DFT results

formula & space group & system & theory & result \\
\hline
rhombohedral NiPdCo2 & R-3m & -3% biaxial strain parallel to (0001) & DFT-PBEsol & unit cell dimension a 2.477 Å; unit-cell edge length c 50.36 Å; volumetric mass density 10.53 g/cm³; average nearest-neighbor distance ⟨d_NN⟩ 2.446 Å; shortest Pd–neighbor distance in the first coordination shell 2.477 Å; longest Pd bond length in the first coordination shell 2.852 Å \\
cubic rubidium lead bromide & - & under 2 GPa pressure & DFT-PBE & unit cell dimension a 5.798 Å; volumetric mass density 4.535 g/cm³; average nearest-neighbor distance ⟨d_NN⟩ 3.139 Å; average of the 12 shortest interatomic distances from the Rb site 4.100 Å \\